Simulation summary

According to rigid-ion Morse (force field), SnZrGeSiO8 (space group Pm, No. 6) has a volume of 10.6 Å³/atom. At the DFT (PBEsol) level, a (110) thin film of WGeSi (about 9 Å thick) shows a work function φ of 4.47 eV. At the DFT (LDA) level, a (100) thin film of CuTi (about 8 Å thick, with Ag for the outermost Cu) shows a work function φ of 4.05 eV. At the DFT (PBE) level, a sheet of TiSnSe4 (space group P2/m) (2 layers) shows a work function φ of 5.73 eV. According to DFT (PBE), the (10-10) surface of Sc2Pb (space group P63/mmc) (4.4 Å film) has a density of states within about 0.2 eV of the Fermi energy of 1.533 states/eV per atom. According to PBE+D3(BJ), ordered Hf0.5Zr0.5Br3Cl (space group P1, No. 1) has a mean nearest-neighbor distance dNN(Br) of 2.557 Å. According to DFT (r2SCAN), the (001) surface of orthorhombic PtSi (space group Pnma) (12.0 Å film) (remark: doubtful: it includes the strain energy of another functional's geometry) has a surface energy σ of 1.60 J m⁻². At the DFT (PBE) level, As replacing Se (As_Se) (site 2 of 5) in ordered Cd0.2Zn0.8Se (space group R3m, No. 160) (6.67% As) shows a cell parameter a of 4.113 Å, a unit-cell edge length c of 50.62 Å, an average distance from the impurity site to the 4 nearest atoms of 2.435 Å and a volume change per atom of -0.191 %. According to PET-OMAD-S (machine-learned potential), the (001) surface of GeSiO4 (space group P2/c) (4.7 Å film) has a surface energy σ of 0.84 J m⁻². According to DFT (PBEsol), Ta4NbN5 (space group P-6m2) has a cell parameter a of 2.926 Å and a unit-cell edge length c of 14.34 Å. At the PBE+D3(BJ) level, a 2D sheet of ordered SnS1.5Se0.5 (space group Pm, No. 6) (1 layer) (remark: doubtful) shows an E_vac − E_VBM of 6.23 eV. At the DFT (PBEsol) level, Cd replacing Ag (Cd_Ag) in Al6Ag (space group R-3, No. 148) (1 in 4) shows a cell parameter a of 7.571 Å, a unit-cell edge length c of 7.001 Å, an average distance from the impurity site to the 12 nearest atoms of 2.898 Å and a volume change per atom of 1.159 %. At the DFT (PBEsol) level, the (11-20) surface of ordered In0.5Al0.5P0.5As0.5 (space group R3m, No. 160) (10.2 Å film) shows a surface energy σ of 0.69 J m⁻². At the rigid-ion Morse (force field) level, the (100) surface of scrutinyite-type SnO2 (7.2 Å film) shows a surface energy σ of 2.63 J m⁻². At the RPBE level, Te replacing Br (Te_Br) in a sheet of TiBr3 (16.7% Te) shows a density of states within about 0.4 eV of the Fermi energy of 0.275 states/eV per atom, a spin polarisation of the electronic states near the Fermi level of 87.15 %, a M_tot per cell of 1 μ_B and a maximum local spin moment of 0.647 μ_B. According to DFT (PBEsol), ordered Ba0.5Sr0.5Au5 (space group P6/mmm, No. 191) has a formation energy per atom of -0.43 eV atom⁻¹.